Calculated properties

PET-OMat-S (machine-learned potential) gives germanium on the arsenic site (site 3 of 4) in ordered In₀.₇₅Ga₀.₂₅P₀.₅As₀.₅ [R3m] (1 in 12) a substitutional energy of 1.14 eV.
r2SCAN predicts that the (010) surface of ordered Hg₀.₂Zn₀.₈S₀.₈Se₀.₂ [Imm2] (7.8 Å film) has an E_surf of 0.43 J/m^2.
HSE06 predicts that a neutral oxygen vacancy (site 1 of 6) in HfO₆Ti₂ [P1] (36-atom cell) has an average nearest-neighbor outward relaxation at the defect site of 0.576 angstrom and a maximum atomic displacement in the host lattice of 1.107 angstrom.
N12 gives the (101̄0) surface of CuPt₃ [R3̄m] (5.5 Å film) a vacuum work function of 5.07 eV.
r2SCAN predicts that the (101̄0) surface of CsI₃Mg [P6₃/mmc] (14.1 Å film) has an electron affinity of 1.59 eV.
PBEsol predicts that indium on the magnesium site in Ga₂MgSe₂Te₂ [C2] (1 in 5) has a calculated largest gap near EF of 1.073 eV and a calculated HOMO-LUMO gap of 0.000 eV.
optPBE-vdW predicts that a neutral Ga vacancy (site 2 of 2) in NaAgGa2S4 [I-4] (32-atom cell, from the pure elements) (remark: doubtful: it includes the strain energy of another functional's geometry) has a formation energy of 4.51 eV.
r2SCAN gives the (112̄0) surface of MgS₂ [R3̄m] (7.9 Å film) an average nearest-neighbor distance of 2.225 angstrom, a distance between the top and bottom atomic planes of the slab of 6.093 angstrom and a shortest nearest-neighbor distance of 2.073 angstrom.
HSE06 gives Se substituting for Br (site 2 of 2) in Rb2TaF2Br4 [C2/m] (1 in 16) a substitutional energy of 0.14 eV.
PBEsol gives a (101̄0)-oriented film of CaLa₂Te₃ (about 12 Å thick ({211} on the underlying cubic axes)) a vacuum work function of 3.24 eV.
PBEsol predicts that MnCo3Pt7Ni5 [Imm2] has a unit-cell parameter a of 3.755 angstrom, a b of 3.757 angstrom and a cell length c of 28.89 angstrom.
r2SCAN predicts that Ag₃PS₂Te₂ [Pc] has an average electron effective mass of 0.23 m_0.